We ran HSE12s on the (100) surface of Mg2AgAlS4 [I-42m] (8.5 Å film) and found that its electron affinity (EA) is 4.48 eV.
When the (010) face of Ga3NAsSb [#44] (9.8 Å film) is calculated with DFT (r2SCAN), the workfunction is 3.90 eV.
When Zn6TeSe5 [#5] is calculated with DFT (r2SCAN), the cell volume per atom is 21.5 A^3/atom.
We ran B1WC on Mg6Zn2Se5STe2 [#42] (remark: doubtful: it includes the strain energy of another functional's geometry) and found that its mixing energy relative to Mg3ZnSe3Te and Mg3ZnS3Te in the Pmm2 structure is -0.665 meV per atom.
When the (100) face of YAgS2 [#10] (19.4 Å film) is calculated with DFT (PBEsol), the surface energy is 0.36 J/m².
When LaAg5Zn7 [#5] is calculated with DFT (r2SCAN), the electronic density of states near the Fermi level (within about 0.4 eV) is 0.446 states/eV per atom.
When SrCaAu2Ga2 [#164] is calculated with PET-MAD-S 1.6 (machine-learned potential), the single-crystal elastic constant C44 is 25.60 GPa, the Poisson's ratio νH in the Hill approximation is 0.316, the longitudinal sound velocity vl (polycrystalline) is 3.152 km/s, the shear sound speed (polycrystalline) is 1.634 km/s and the elastic Debye temperature θD is 190.2 K.
We ran MS1 on a neutral Al vacancy (site 3 of 6) in GaAl6P6As [R3m] (42-atom cell, from the pure elements) (remark: doubtful: it includes the strain energy of another functional's geometry) and found that its formation energy is 5.41 eV.
When BaSrNiMoO6 [#216] is calculated with hybrid DFT (HSE06) (remark: doubtful: it includes the strain energy of another functional's geometry), the mixing energy relative to Ba2NiMoO6 and Sr2NiMoO6 in the Fm-3m structure is 6.124 meV per atom.
We ran SOGGA on the (101) face of Nb5Te4 [#87] (6.8 Å film) and found that its workfunction is 3.91 eV.
We ran DFT (PBEsol) on a neutral B vacancy in Sc2NbB6 [#191] (27-atom cell, from the pure elements) and found that its formation energy is 3.83 eV.
When Sr2Sn2SeS3 [#8] is calculated with hybrid DFT (HSE06), the calculated band gap is 0.62 eV.
We ran DD-PBE0 on a neutral Se vacancy (site 3 of 4) in HgZn3Se4 [P3m1] (32-atom cell) and found that its calculated maximum gap around the Fermi energy is 1.457 eV and its calculated energy of the lowest unoccupied state relative to the highest occupied state is 1.457 eV.
We ran PET-OMat-S (machine-learned potential) on Zr2AuGe2 [P4/mbm] and found that its single-crystal elastic constant C44 is 87.42 GPa, its Poisson's ratio νH in the Hill approximation is 0.318, its longitudinal sound velocity vl (polycrystalline) is 4.568 km/s, its shear sound speed (polycrystalline) is 2.360 km/s and its elastic Debye temperature θD is 296.4 K.
We ran DFT (r2SCAN) on W2Nb2V3CrC6 [Pm] and found that its ΔEf is -0.37 eV per atom.
When a neutral Ni-on-Cu antisite in NiAgCu2 [P4/mmm] (32-atom cell, from the pure elements) is calculated with BLYP (remark: doubtful: it includes the strain energy of another functional's geometry), the formation energy is 0.17 eV.
When GaAl2P3 [#157] is calculated with PET-OMat-S (machine-learned potential), the ΔEf is -0.55 eV per atom.
We ran hybrid DFT (HSE06) on a (010) film of KLi2Sb (about 14 Å thick (on the ordered crystal's own axes), with Na for the outermost Li) and found that its electron affinity (EA) is 1.32 eV.
When a (11-20) thin film of KZnP (about 10 Å thick (on the ordered crystal's own axes), with Cs for the outermost K) is calculated with HISS, the VBM depth below vacuum is 3.69 eV.
We ran hybrid DFT (HSE06) on a (100) thin film of BaZnAl3 (about 13 Å thick) and found that its workfunction is 3.57 eV.
When a substitutional Hg impurity (site 1 of 4) in Al [#157] (1 in 54) is calculated with DFT (PBEsol), the lattice parameter along the a axis is 7.800 Å, the length of lattice vector c is 2.847 Å, the average nearest-neighbor distance at the 11-coordinate dopant site is 2.852 Å and the atomic volume change ΔΩ/Ω0 is 0.659 %.
We ran hybrid DFT (HSE06) on a neutral Te vacancy (next to 1 Mo and 2 Zr) in a sheet of ZrMo2Se4Te2 (27-atom cell) (remark: doubtful) and found that its workfunction is 5.01 eV.
When LaAu4AgGa2 [#166] is calculated with PET-OMAD-S (machine-learned potential), the ΔEf is -0.37 eV per atom.
We ran DFT (r2SCAN) on TiCo2 [Pnma] (remark: doubtful) and found that its electronic density of states near the Fermi level (within about 0.4 eV) is 0.703 states/eV per atom, its spin polarization near EF is -36.52 % and its maximum spin magnetic moment on a single atom is 1.340 Bohr magnetons.
We ran HSE12s on the (100) face of Mg3Rh2Zn4 [#12] (12.5 Å film) and found that its workfunction is 3.73 eV.
When MoCoNiSi3 [Pm] is calculated with MACE-MPA-0 (machine-learned potential), the shear sound speed (polycrystalline) is 3.072 km/s and the elastic Debye temperature θD is 429.1 K.
We ran DFT (r2SCAN) on the (100) surface of Cd2HgTe3 [Imm2] (9.2 Å film) and found that its VBM depth below vacuum is 5.40 eV.
When TiS3 [Cmcm] is calculated with rVV10, the ΔEf is -1.13 eV per atom.
When a neutral Cu interstitial in ZrCuGa [P-6m2] (36-atom cell, from the pure elements) is calculated with DFT (PBEsol), the formation energy is 0.71 eV.
We ran mBEEF on P at the Li position in LiLa2FeO6 [#148] (1 in 4) (remark: not the ground state; doubtful: it includes the strain energy of another functional's geometry) and found that its ΔE_sub is -2.80 eV.
We ran DFT (r2SCAN) on a (101) film of Ir3Si (about 11 Å thick, with Ru for the outermost Ir) and found that its electronic density of states near the Fermi level (within about 0.2 eV) is 0.733 states/eV per atom.
When PtBi2 [#164] is calculated with OFR2, the electronic density of states near the Fermi level (within about 0.4 eV) is 0.578 states/eV per atom.